Calculated properties

When GaAl2Sb3 (Imm2) is calculated with HSE06@PBE, the calculated smallest direct gap is 1.323 eV.

When C-type La₂O₃ is calculated with PBE0, the calculated smallest direct gap is 5.848 eV. As measured, La2O3 (C-form, Ia-3) has an optical gap of 5.6 eV (film, onset of strong absorption, UV absorption edge).